According to r²SCAN, rhombohedral ScMg$_{5}$Au$_{4}$ [R$\bar{3}$m, #166] has a heat of formation of -0.6 eV/atom. At the r2SCAN+D4 level, monoclinic C$_{6}$H$_{6}$O$_{4}$N$_{2}$S [Cc, #9] shows a mass per unit volume of 1.76 g/cm^3 and a formation energy ΔE$_{cp}$ relative to the most competing phases of 409 meV/atom. At the r2SCAN+U level, monoclinic NiF$_{3}$ [P2$_{1}$/c, #14] shows a magnetic moment of 0.2 μ_B/atom. At the r²SCAN level, tetragonal La$_{2}$HgBi$_{4}$ [I$\bar{4}$m2, #119] (non-spin-polarized) shows a volume of 32 A^3/atom.